Computed values

At the r2SCAN meta-GGA level, the Mn(Ga) defect in ordered Ga0.25Al0.75P [P-43m] (an ordered alloy) shows a closest manganese–phosphorus distance, charge state +1 of 2.33 Å, a displacement of Mn from the lattice site in charge state +1 of 0.04 Å, a closest manganese–phosphorus distance, charge state 0 of 2.38 Å, a displacement of Mn from the lattice site in charge state 0 of 0.00 Å, a closest manganese–phosphorus distance, charge state -1 of 2.42 Å and a displacement of Mn from the lattice site in charge state -1 of 0.01 Å.